With rev-vdW-DF2, we obtain for I in place of one Ni atom 2.0 Å below the ferromagnetic Ni(111) surface (remark: this method missed its lab check on pure metals) a ΔE_sub for μ(I) = E(HI gas) − ½ E(H2 gas) and μ(Ni) = E(FM solid Ni) of 2.20 eV and a solute segregation energy (zero at the corresponding site 4.0 Å deep, negative where this site is more stable) of 0.03 eV.
With rev-vdW-DF2, we obtain for Ru in place of one Si atom 0.6 Å below the Si-terminated hexagonal MoSi2(10-11) surface (remark: this method missed its lab check on pure metals) a ΔE_sub (Ru from Ru(s), Si to Si(s)) of 1.48 eV and a solute segregation energy (zero at the corresponding site 4.5 Å deep, negative where this site is more stable) of -0.62 eV.
With rev-vdW-DF2, we obtain for W-doped Rh(110) (one substitutional dopant, site 4.0 Å below the surface) (remark: this method missed its lab check on pure metals) a ΔE_sub (W from W(s), Rh to Rh(s)) of -1.20 eV and a solute segregation energy (zero at the corresponding site 5.2 Å deep, negative where this site is more stable) of -0.10 eV.
With BEEF-vdW on rescaled rev-vdW-DF2 geometries, we obtain for Ag in place of one Ir atom 4.4 Å below the Al/Ir-terminated IrAl(110) surface (remark: the same calculation in rev-vdW-DF2 missed its lab check on pure metals) a ΔE_sub (Ag from Ag(s), Ir to Ir(s)) of 2.36 eV.
Calculations on substitutional Sn on one Al site 5.8 Å below the Al-terminated RuAl(100) surface with RPBE on rescaled rev-vdW-DF2 geometries (remark: the same calculation in rev-vdW-DF2 missed its lab check on pure metals) yield an energy change on replacing one aluminum atom with tin (source: solid α-tin, sink: solid aluminum) of 1.42 eV.
With BEEF-vdW on rescaled rev-vdW-DF2 geometries, we obtain for O in place of one Ru atom 2.3 Å below the Ru(10-11) surface (O relaxes off the site) (remark: the same calculation in rev-vdW-DF2 missed its lab check on pure metals; metastable, as the impurity lies over 1 eV lower away from the site) a ΔE for host + H2O(g) → host with O replacing one Ru + H2(g) + Ru(s) of 3.90 eV and a solute segregation energy (zero at the corresponding site 4.4 Å deep, negative where this site is more stable) of 0.04 eV.
Calculations on one platinum atom replacing silicon 2.1 Å into CsCl-type RuSi from the (110) facet terminated by ruthenium and silicon with RPBE on rescaled rev-vdW-DF2 geometries (remark: the same calculation in rev-vdW-DF2 missed its lab check on pure metals) yield a ΔE_sub (Pt from Pt(s), Si to Si(s)) of 2.24 eV and a solute segregation energy (zero at the corresponding site 4.2 Å deep, negative where this site is more stable) of -0.25 eV.
Calculations on Pt_Al in the topmost plane of θ-CuAl2(001) (Al termination) (Pt moves off-site on relaxation) with r²SCAN+rVV10 on rescaled rev-vdW-DF2 geometries (remark: the same calculation in rev-vdW-DF2 missed its lab check on pure metals) yield a ΔE_sub (Pt from Pt(s), Al to Al(s)) of -1.17 eV and a solute segregation energy (zero at the corresponding site 4.7 Å deep, negative where this site is more stable) of -0.08 eV.